DFT-HSE06 gives Pb on Ga's site in wurtzite GaN (space group P63mc) (charge 0, spin 1/2, about C3v symmetry, nucleus: Ga with 4 N at 1.92 to 1.95 Å, 1.92 Å from the atom with the most spin, mean of 3 alike) (remark: the isotropic part lacks core polarization) an isotropic ⁶⁹Ga hyperfine coupling a of -21.2 MHz and an axial ⁶⁹Ga hyperfine coupling b (A∥ = a + 2b) of 0.74 MHz.

r2SCAN+rVV10 predicts that a single F atom adsorbed on a free-standing 2H-MoS2 monolayer at +4% biaxial strain (remark: depends on the cell's size; not checked against measurements) has a formation energy when neutral (from F2 gas) of -0.60 eV.

DFT-r2SCAN gives Br migration by the interstitial mechanism in HfSiO4 (space group I41/amd) (path: the lowest for long-range travel along one line, charge +1) (remark: a rival form or path lies close; not checked against measurements) a migration barrier at a hydrostatic volume change of -1.5% of 0.333 eV, a migration barrier at a hydrostatic volume change of +1.5% of 0.178 eV, a migration barrier at -2% biaxial strain in the (001) plane of 0.548 eV, a migration barrier at +2% biaxial strain in the (001) plane of 0.039 eV, a migration barrier at -1% strain under uniaxial stress along [100] in the most favourable orientation of 0.240 eV and a migration barrier at +1% strain under uniaxial stress along [100] in the most favourable orientation of 0.121 eV.

DFT-r2SCAN gives an O atom (bonded to 1 In, 1 Ga and 2 Zn; 2.61 Å from the defect) at an O vacancy holding one H (charge -1; as H on metal; the missing O was bonded to 2 In and 2 Zn; nearest metals In at 2.0 Å, Zn at 2.0 Å, In at 2.1 Å, Zn at 2.3 Å and Ga at 3.4 Å) in amorphous 2:1:2 indium-gallium-zinc oxide (remark: not checked against measurements; a learned potential made the glass; it may ionize in a larger cell; metals trap two of the electrons, and in HSE06 such forms are almost never as stable as charge +1; without the cell's charged background, about 0.2 eV higher per unit of positive charge; with the core hole its sign may differ) an initial-state O 1s binding-energy shift (relative to its element's mean in the defect-free film) of 0.33 eV and an initial-state O 1s binding-energy shift (relative to the same atom without the defect) of -0.03 eV.

HSE06 + one-dimensional multiphonon theory predicts that C on Si's site next to C on Si's site in beta-Si3N4 (space group P63/m) (net spin 1 μB at charge -1 and 0 μB at charge -2, in a metastable form at charge -1) (remark: one charge is never the lowest (negative U); the carrier changes its orbital on the way; from an extrapolated curve; near or past the s-wave limit, so it only shows fast capture; such values missed their lab check badly, and real capture can be far faster) has a direct multiphonon capture cross-section at 300 K (hole capture at charge -2) of 1.5e-13 cm², a direct multiphonon capture cross-section at 150 K (hole capture at charge -2) of 2.8e-13 cm², a direct multiphonon capture cross-section at 450 K (hole capture at charge -2) of 1.3e-13 cm², a direct multiphonon capture coefficient at 300 K (hole capture at charge -2) of 1.8e-06 cm³/s and an activation energy of the capture cross-section near 300 K (hole capture at charge -2) of -0.02 eV.

DFT-r2SCAN predicts that Cd on Ga's site next to Zn on Ga's site in zinc-blende GaP (space group F-43m) (in its lowest form at each charge) (remark: not checked against measurements) has a lowest principal value of the elastic dipole (positive if it expands the crystal) (charge 0) of -4.5 eV, a middle principal value of the elastic dipole (positive if it expands the crystal) (charge 0) of 7.5 eV and a highest principal value of the elastic dipole (positive if it expands the crystal) (charge 0) of 9.5 eV.

r2SCAN on HSE06 geometries predicts that the (Si_{Y} + Ca_{Y}) complex in cubic yttrium oxide (charge -1, spin 1/2, on the Y site with 6 O at a mean 2.28 Å and the Y site with 6 O at a mean 2.28 Å, about C1 symmetry, nucleus: Y with 6 O at 2.22 to 2.68 Å, 3.89 Å from the atom with the most spin) (remark: hardly checked against measurements for such a metal; this charge is never the stable one; the orbital term is left out, and may be large; the isotropic part lacks core polarization) has an isotropic ⁸⁹Y hyperfine coupling a of -61.6 MHz and an axial ⁸⁹Y hyperfine coupling b (A∥ = a + 2b) of -5.35 MHz.

harmonic transition-state theory on RPBE//rev-vdW-DF2 predicts that the reaction RuCl4* + AlCl2* → AlCl3* + RuCl3* on the Al/Ru-terminated RuAl(110) surface (remark: close to its periodic image, so may depend on the cell's size; the saddle is only one stage's, and another may be higher; DFT didn't follow the whole path) has a log10 of the forward rate constant in s⁻¹ (200 °C, per site at unit coverages) of 3.1, a log10 of the forward rate constant in s⁻¹ (300 °C, per site at unit coverages) of 4.9, a log10 of the forward rate constant in s⁻¹ (400 °C, per site at unit coverages) of 6.2 and a log10 of the backward rate constant in s⁻¹ (300 °C, per site at unit coverages) of 8.0.

HSE06-D3(BJ)//r2SCAN+rVV10 predicts that the reaction HfBr3* + F* + SiBr4(g) → HfBr4* + SiFBr3(g) at a top Hf atom (originally bonded to 6 F; already out on the surface, 6.3 Å from its lattice site) on F-covered monoclinic HfO2(-111), 18.3 F atoms/nm² (reconstructed surface, 1.31 nm² cell) (remark: not checked against measurements; a state may be metastable; the surface has many rebuilt forms, and lower ones may exist; the surface is metastable, as it has a lower form) has a reaction energy of the ligand's uptake of -0.07 eV.

DFT-HSE06 gives a V_N–H pair near the SiO2/GaN heterointerface on the polar faces (5.9 Å inside GaN from interface 2, SiO2/GaN on the (000-1) N face) (remark: one site in one model; an unsure charge correction; the passivant doesn't stay bonded at the defect; its depth differs with its charge; not checked against measurements) a binding energy (positive if bound) relative to a free H atom (charge +3 before and after) of 2.49 eV and a binding energy (positive if bound) relative to a free H atom (Fermi level at the VBM of GaN) of 3.24 eV.

harmonic transition-state theory on RPBE//rev-vdW-DF2 predicts that the reaction Al(CH3CH(CH2)CH3)(CH3)* → Al(CH3CH(CH2)CH3)* + CH3* on Al-terminated D023-ZrAl3(110) (remark: no saddle, as the path falls straight to the products) has a log10 of the forward rate constant in s⁻¹ (200 °C) of 12.7, a log10 of the forward rate constant in s⁻¹ (300 °C) of 12.7, a log10 of the forward rate constant in s⁻¹ (400 °C) of 12.6 and a log10 of the backward rate constant in s⁻¹ (300 °C, per site at unit coverages) of 9.7.

r2SCAN-D4/SMD//B3LYP-D4 predicts that Ge–O bond cleavage in Ge(OH)3-OSiH3 (a cluster model of SiGe oxide) by H3PO4 in aqueous solution (6 additional explicit water molecules, 1 M etchant, associative mechanism) (remark: this method missed its lab check) has a Gibbs energy of the product complex relative to the separated reactants (25 °C) of 21.9 kJ/mol.